Calculated properties

MgCs2As2 [P3121, no. 152] by DFT (r2SCAN) → formation energy from the elements -0.51 eV/atom
HgCuSBr [Pmma, no. 51] by r²SCAN+rVV10 → crystallographic density Dx 6.65 g/cm3, E_compound − E_competing phases 26 meV atom⁻¹, atomization energy per atom 2.72 eV/atom [measured: HgCuSBr (orthorhombic): density 6.6 g/cm³ (298 K, calculated from X-ray cell)]
V4Na2O11 [C2/m, no. 12] by r²SCAN+rVV10 → crystallographic density Dx 3.52 g/cm3, E_compound − E_competing phases 10 meV atom⁻¹, atomization energy per atom 5.66 eV/atom
Ta2HfUC4 [P63/mmc, no. 194] by DFT (r2SCAN) (remark: the magnetic order is undecided) → max. atomic moment 1.15 μB, spontaneous magnetization 0.00 T, spin polarization ratio at the Fermi energy (absolute value) 0.0 %, energy by which FM order is favored over the best competing order 0.0 meV per magnetic atom
ZrRhBi [F-43m] by r²SCAN+D4 → volume per atom 21.7 Å³ per atom
β-sodium aluminate by r²SCANh → calculated energy gap 5.53 eV
Cd2BaP2 [I4/mmm, no. 139] by HSEsol → volume per atom 23.9 Å³ per atom
GaIn3P4 [P-43m, no. 215] by an optimally tuned hybrid (PBE-based, with a spin-orbit correction) → offset of the lowest direct gap above the band gap, calculated with the optimally tuned hybrid 0.00 eV
Mg(BH4)2 (magnesium borohydride) [P-3m1, no. 164] by r²SCAN+rVV10 → magnetic moment 0.00 μB/atom
WTe2 (tungsten ditelluride) [R-3m, no. 166] by hybrid DFT (HSE06) → calculated energy gap 1.35 eV [measured: WTe2 (1T', 6-layer polytype): band gap 0.06 eV (quantum spin Hall monolayer on bilayer graphene/6H-SiC, ARPES)]
TaLuN [P4/nmm, no. 129] by DFT (r2SCAN) → magnetic moment 0.00 μB/atom
BaTl3Cl5 [I4/mmm, no. 139] by DD-RSH-CAM with spin-orbit coupling → calculated DD-RSH-CAM minimum direct gap minus fundamental gap 0.13 eV
MnFeVTe3 [R3m] by DFT-PBE → magnetic moment 0.00 μB/atom
zinc blende aluminum phosphide by r²SCANh → calculated minimum direct band gap 4.44 eV, crystallographic density Dx 2.35 g/cm3, E_compound − E_competing phases -607 meV atom⁻¹ [measured: smallest direct gap 3.56 eV (300 K), density 2.4 g/cm³ (cubic, 300 K)]
Fe3Zn2O8 [R-3m, no. 166] by r²SCAN+U → magnetic moment 0.92 μB/atom
Heusler YAu2In [Fm-3m], (100) surface by DFT (r2SCAN) → WF 4.27 eV
VZn2N3 [Cmc21, no. 36] by DFT (r2SCAN) → r2SCAN high-frequency relative permittivity 8.10
Ni3Fe3O8 [Imm2] by r²SCAN+U → magnetic moment 0.43 μB/atom
MoCr3O8 [Immm, no. 71] by PBE+U → volume per atom 10.4 Å³ per atom
SbTeCl [P3m1, no. 156] by DFT (r2SCAN) → calculated energy gap 1.36 eV
ThLu2BaO6 [Pmc21, no. 26] by hybrid DFT (HSE06) → calculated minimum direct band gap 5.99 eV, crystallographic density Dx 9.03 g/cm3
MgFe2Mo2O8Cl2 [C2/m] by r²SCAN+U → calculated energy gap 2.28 eV
ReLi5N4 [Pmmn, no. 59] by DFT-PBE → volume per atom 10.9 Å³ per atom
La4As3 [R-3m, no. 166] by DFT-PBE → formation energy from the elements -1.29 eV/atom